DFT results

DFT-PBEsol gives WMo3N2 (space group Imm2) (+3% biaxial strain in the (001) plane) a density of states within about 0.2 eV of the Fermi energy of 0.642 states/eV per atom, a ΔE vs. the undeformed cell of 24.58 meV per atom and a mean in-plane stress (negative in compression) of 11.00 GPa.
DFT (LDA) predicts that Co2NiSi6 (space group P-3m1) (+1.2% biaxial strain in the (11-20) plane) has a density of states within about 0.2 eV of the Fermi energy of 0.249 states/eV per atom.
PBE+D3(BJ) gives InVTe4 (space group P2/m) (+1.5% biaxial strain in the (001) plane) a density of states within about 0.2 eV of the Fermi energy of 0.757 states/eV per atom, a DOS spin polarization near E_F of 16.90 %, a largest atomic spin magnetic moment of 0.995 μ_B, a ΔE vs. the undeformed cell of 1.899 meV per atom and a mean in-plane stress (negative in compression) of 0.794 GPa.
PBEsol+D3(BJ) gives In2NSb (space group P3m1) (remark: doubtful) a density of states within about 0.2 eV of the Fermi energy of 0.251 states/eV per atom and a ⟨v_F⟩ of 8.082 10⁵ m/s.